First-principles data

r2SCAN run on Hf-doped InGaZnO₄ (R3m, 4% of In sites, 4.9×10²⁰ cm⁻³), crystal with Ga and Zn in separate layers, periodic array of neutral dopants, at the undoped r2SCAN lattice, site symmetry 3m, no spin-orbit coupling (remark: the same calculation in HSE06 missed its lab check; another form is close in energy, and other methods may prefer it) finished: optical effective mass along c (undoped host with as many electrons in rigid bands) = 0.355 m_e, optical effective mass perpendicular to c (undoped host with as many electrons in rigid bands) = 0.354 m_e
LAK on r²SCAN geometries run on InGaZnO₄ (space group R3m) doped with 1.4×10²¹ cm⁻³ Re on 11.1% of the Zn sites, crystal with Ga and Zn in separate layers, periodic array of neutral dopants, at the undoped r2SCAN lattice, site symmetry 1, no spin-orbit coupling (remark: the same calculation in HSE06 missed its lab check; another form is close in energy, and other methods may prefer it) finished: optical effective mass along c (undoped host with as many electrons in rigid bands) = 0.518 m_e, optical effective mass perpendicular to c (undoped host with as many electrons in rigid bands) = 0.444 m_e